Within ωB97X-D3(BJ), gaseous W(CO)4(OH2)⁻ (doublet, anion of: aquatetracarbonyltungsten) is found to have a largest carbon–tungsten–oxygen bond angle of 179 °.